Computed values

At the DFT-LDA level, HfSiC2 in P6_3mc, no. 186 (remark: doubtful: it includes the strain energy of another functional's geometry) shows an energy of formation of 0.0 eV/atom. At the DFT (PBE) level, the (11-20) Al2NP surface in P3m1, no. 156 (thickness t = 5.2 Å) shows an electron affinity of 3.9 eV.